Simulation summary

Calculations on LiCrF4 (P3) with r2SCAN+U yield a volume of 10.5 A^3/atom.